Simulation summary

| Compound | Symmetry | Theory | Result |
|---|---|---|---|
| AcTiSi3 | P63/mmc | r²SCAN | cell volume per atom 20 A^3/atom |
| BeAl2Te4 | I-42m | r²SCAN+rVV10 | enthalpy of formation -0.5 eV per atom |
| HfO(ClO2)2 | I2_12_12_1 | HSE06, on the structure from r²SCAN | ion-clamped dielectric constant from the HSE06 hybrid functional 2.93 |
| HfBCl | P-3m1 | r²SCAN+rVV10, from the optical spectrum | plasma frequency of the conduction electrons 3.56 eV |
| Na2NiF4 | Pbam | r²SCAN+U | enthalpy of formation -2.7 eV per atom |
| Li2ZnSe2 | P3m1 | r²SCAN+rVV10 | cell volume per atom 19 A^3/atom |
| Ge2As2Te5 | P-3m1 | optB86b-vdW | cell volume per atom 27 A^3/atom |
| MgPd2Ag | P4/mmm | r²SCAN | formation energy ΔEcp relative to the most competing phases 13 meV atom⁻¹; D(EF) 0.20 per eV per atom |